First-principles data

PBEsol run on Y2Cu2O5 (C2/m), (010) surface, 7.8 Å film finished: electron affinity χ = 4.38 eV
r²SCAN run on Hf2Zr6AsP7 (Fmm2), close pair finished: minimum As–As separation = 3.722 Å
HISS run on ordered Sc₄SnSe₁.₅S₁.₅ (No. 12) finished: calculated E_gap = 0.00 eV
PBEsol run on Na₂H₄AlO₄Cl (No. 129), neutral point defect V_{Na}, pure-element reservoirs, 48-atom supercell finished: formation enthalpy = 5.29 eV
PBEsol run on RbMgMnCl₆ (No. 5) (remark: doubtful) finished: direction-averaged hole mass mh (harmonic mean) = 9.287 mₑ
HSE06 run on CaLa₅ (No. 123), (110) facet, t_film = 7.7 Å (remark: doubtful) finished: density of states within about 0.2 eV of the Fermi energy = 1.194 states/eV per atom
r²SCAN run on Si8Ge5Sn3 (P3m1), neutral Ge vacancy (site 5 of 5), 64-atom cell finished: mean radial displacement of the defect's first coordination shell (positive outward) = -0.239 Å, largest atomic shift in the host crystal = 0.305 Å
r²SCAN run on RuBi₂O₆ (No. 12), point defect Se_{Bi} (8-fold site), 1 of 8 replaced finished: lattice parameter along the a axis = 16.09 Å, cell parameter along the b axis = 3.759 Å, lattice parameter c = 8.242 Å, mean distance between the dopant and its 8 nearest neighbours = 2.562 Å, ΔV_atom/V_atom = 3.154 %
r²SCAN run on Y₅RhPd₄ (No. 123), (110) facet, t_film = 4.9 Å (remark: doubtful) finished: density of states within about 0.2 eV of the Fermi energy = 0.692 states/eV per atom
HSE06 run on CaTiGe₂O₇ (No. 5), point defect P_{O} (site 2 of 4), 1 of 21 replaced (remark: doubtful: it includes the strain energy of another functional's geometry) finished: energy of substitution = 6.02 eV
vdW-DF-C09 run on LaCoPO (No. 129), (100) facet, t_film = 9.7 Å finished: net magnetic moment μ = 0.00 μB/atom
LDA run on Ru₄CuAl₅ (No. 123), (101) facet, t_film = 11.8 Å finished: density of states within about 0.2 eV of the Fermi energy = 0.681 states/eV per atom
WC run on Sr2CrNbO6 (C2/m), neutral O interstitial, 30-atom cell (remark: not the ground state) finished: total spin moment per cell = 9 Bohr magnetons, largest atomic spin magnetic moment = 2.546 Bohr magnetons
HSE06 run on RbWCl₆ (No. 166) (remark: doubtful: it includes the strain energy of another functional's geometry) finished: E_form = -1.17 eV per atom
HSE06 run on Hf₄Ti₂CN₅ (No. 1), neutral point defect V_{Hf} (site 2 of 4), pure-element reservoirs, 24-atom supercell (remark: doubtful: it includes the strain energy of another functional's geometry) finished: formation enthalpy = 3.03 eV
TPSS run on double perovskite Sr₂AlTaO₆, point defect As_{O}, 1 of 24 replaced finished: total spin moment per cell = 1 Bohr magnetons, largest atomic spin magnetic moment = 0.324 Bohr magnetons
HSE06 run on Ba2InO3Br (P4/nmm), (100) surface, 8.5 Å film finished: electron affinity χ = 3.01 eV
r²SCAN run on Ti₂AlC MAX phase, vanadium incorporated on the Ti sublattice, 1 of 16 replaced finished: density of states within about 0.4 eV of the Fermi energy = 0.372 states/eV per atom
HSE06 run on ordered Ta₁.₅Nb₀.₅CN (No. 187), (112̄0) facet, t_film = 7.4 Å finished: density of states within about 0.2 eV of the Fermi energy = 0.435 states/eV per atom
HISS run on RbAg₃Br₆ (No. 1), point defect Cl_{Br} (site 2 of 6), 5.56% Cl substitution (remark: doubtful: the cells may differ in a second way, such as a distortion that only some of them made, so their differences needn't come from the stated change) finished: calculated maximum bandgap in the neighbourhood of the Fermi energy = 2.865 eV, calculated energy gap between occupied and unoccupied states = 0.628 eV
v2-sregTM run on Nb₇Ir₆ (No. 166), (101̄1) facet, t_film = 4.5 Å finished: density of states within about 0.2 eV of the Fermi energy = 1.439 states/eV per atom
LDA run on Ga3AlP2Sb2 (Cmm2), Sn substituting for Ga (site 2 of 2), 1 in 12 (remark: doubtful: it includes the strain energy of another functional's geometry) finished: energy of substitution = 1.12 eV
HSE06 run on Ba₂CuF₆ (No. 64), neutral point defect V_{F} (3-fold site), 36-atom simulation cell (remark: doubtful) finished: calculated maximum bandgap in the neighbourhood of the Fermi energy = 2.264 eV
HLE17 run on Ba2ZrCrO6 (Fm-3m), Nb substituting for Cr, 1 in 4 finished: density of states within about 0.4 eV of the Fermi energy = 0.297 states/eV per atom, spin polarisation near the Fermi level = 85.68 %, total spin moment per cell = 6.999 Bohr magnetons, largest atomic spin magnetic moment = 2.622 Bohr magnetons
HSE12 run on fluorite-type NpH₂, point defect Hf_{Np}, 1 of 16 replaced (remark: not the ground state) finished: density of states within about 0.4 eV of the Fermi energy = 0.138 states/eV per atom, spin polarisation near the Fermi level = -38.57 %, total spin moment per cell = 60.95 Bohr magnetons, largest atomic spin magnetic moment = 3.200 Bohr magnetons
LDA run on Ti₃Ni₃GeSi₂ (No. 189), (101̄0) facet, t_film = 10.5 Å finished: density of states within about 0.2 eV of the Fermi energy = 0.745 states/eV per atom
PBEsol+SOC run on zinc-blende InP (No. 216), point defect Pd_{In}, 1 of 16 replaced (remark: doubtful: the moment doesn't fit the electron count, so bands are partly filled on this k-mesh) finished: total spin moment per cell = 1.653 Bohr magnetons, largest atomic spin magnetic moment = 0.437 Bohr magnetons, largest absolute orbital contribution to an atom's magnetic moment = 0.047 Bohr magnetons
HSE06 run on MgLaNi₂Ga₂ (No. 164) finished: calculated E_gap = 0.00 eV
r2SCANh run on ordered In₀.₈₇₅Ga₀.₁₂₅Se₀.₇₅S₀.₂₅ (No. 156) finished: calculated maximum bandgap in the neighbourhood of the Fermi energy = 1.335 eV, calculated energy gap between occupied and unoccupied states = 1.335 eV
PBEsol+U run on CaMnGe₂O₇ (No. 5), neutral point defect Arᵢ, 33-atom simulation cell finished: total spin moment per cell = 9 Bohr magnetons, largest atomic spin magnetic moment = 3.124 Bohr magnetons
PBEsol run on bct Sn (I4/mmm), (101) surface, 10.3 Å film (remark: doubtful) finished: density of states within about 0.2 eV of the Fermi energy = 0.659 states/eV per atom
rVV10 run on Sn3F8 (P21/c) finished: calculated maximum bandgap in the neighbourhood of the Fermi energy = 3.089 eV, calculated energy gap between occupied and unoccupied states = 3.089 eV